Computed values

CaIr2SiGe in I4mm | optPBE-vdW | calculated energy band gap 0.00 eV